DFT results

Task: estimate the DFT-HSE06 result for orthorhombic SiGeO$_{4}$ in C222$_{1}$, no. 20 (remark: doubtful: it includes the strain energy of another functional's geometry).
Answer: SiO$_{2}$–GeO$_{2}$ mixing energy (P41212 endmembers as reference) 14.88 meV per atom

Task: estimate the revPBE result for monoclinic SiGe$_{3}$O$_{8}$ in C2, no. 5 (remark: doubtful: it includes the strain energy of another functional's geometry).
Answer: SiO$_{2}$–GeO$_{2}$ mixing energy (P41212 endmembers as reference) 8.348 meV per atom